At the r2SCAN level, SrMnSi2O7 (Cmcm) shows a max. atomic spin moment m_s of 2.550 μB.